First-principles data

With HSE06, we obtain for the Ag_{Hf} defect in m-hafnium oxide (total magnetic moment 1 μB for q = +2 and 0 μB for q = +1, metastable configuration at q = +1) a generalized coordinate change ΔQ, charge states +2/+1 of 2.97 amu^½ Å and a largest single-atom relaxation between charge states +2 and +1 of 0.13 Å. Calculations on the V_{Si} defect in β-silicon nitride (P6₃/m) (total spin moment of 1 μB in the -3 charge state and 0 μB in the -4 charge state) with HISS (remark: an unsure charge correction) yield a generalized coordinate change ΔQ, charge states -3/-4 of 1.19 amu^½ Å and a largest single-atom relaxation between charge states -3 and -4 of 0.14 Å. Calculations on the P_{O} defect in α-quartz silica (P3₂21) (total spin moment of 1 μB in the 0 charge state and 0 μB in the -1 charge state) with HISS yield a generalized coordinate change ΔQ, charge states 0/-1 of 1.78 amu^½ Å and a largest single-atom relaxation between charge states 0 and -1 of 0.12 Å. Calculations on P on N's site in wurtzite GaN (P63mc) (net spin 1 μB at charge +1 and 0 μB at charge 0) with HSE06 yield a generalized coordinate change ΔQ, charge states +1/0 of 1.22 amu^½ Å and a largest single-atom relaxation between charge states +1 and 0 of 0.07 Å. Calculations on the Caᵢ defect in silicon (total spin moment of 0 μB in the +2 charge state and 1 μB in the +1 charge state) with HSE06 yield a generalized coordinate change ΔQ, charge states +2/+1 of 0.44 amu^½ Å and a largest single-atom relaxation between charge states +2 and +1 of 0.02 Å. Calculations on Sn on Ga's site next to interstitial H in InGaZnO4 (P2/m) (with its cations ordered, net spin 1 μB at charge +1 and 0 μB at charge 0, in a metastable form at charge +1) with HISS (remark: one charge is never the lowest (negative U); the pair isn't bound at some charges) yield a generalized coordinate change ΔQ, charge states +1/0 of 3.97 amu^½ Å and a largest single-atom relaxation between charge states +1 and 0 of 0.78 Å. With HSE06, we obtain for the Mn_{Si} defect in 4H-silicon carbide (P6₃mc) (at the h site of Si, total magnetic moment 2 μ_B for q = +1 and 3 μ_B for q = 0) a generalized coordinate change ΔQ, charge states +1/0 of 0.80 amu^½ Å and a largest single-atom relaxation between charge states +1 and 0 of 0.11 Å.